{"compound": "amorphous Ga2O3 (a-Ga2O3)", "system": "O vacancy (charge +1; the missing O was bonded to 3 Ga; nearest metals Ga at 1.7 Å, Ga at 2.3 Å, Ga at 3.1 Å, Ga at 3.3 Å and Ga at 3.6 Å)", "method": "HSE06 on r2SCAN geometries", "remark": "not checked against measurements; a learned potential made the glass; this form is never the stable one in HSE06", "standard deviation of the full EPR spectrum due to In, Ga and H hyperfine splittings [mT]": 166.9, "second-moment width √M2 of the full In, Ga and H ESR hyperfine envelope omitting the nucleus with the largest share of M2 [mT]": 3.1, "spin delocalization (participation ratio, fraction of the ~180-atom cell)": 0.018}